According to PBEsol ΔSCF on r2SCAN+rVV10 geometries, an N atom (in C11H24HfN3; bonded to 2 C and Hf; N-C 1.45 Å, N-Hf 2.03 Å) of reacted HfCp(NMe2)3 (turned into C11H24HfN3 (with H from the slab, on O)) on OH/NH-terminated β-Si3N4(0001) with 6.0 OH nm⁻² and 6.0 NH nm⁻² (adsorbate coverage of 0.67 per nm²) (remark: its lab check passed, but had no case like this; the surface is metastable, as it has a lower form; other products may be lower) has an EB(N 1s) (adsorbate-free surface E_vac = 0, calibrated to one experimental line) of 403.09 eV and a ΔEB(N 1s) relative to the substrate line of 0.17 eV.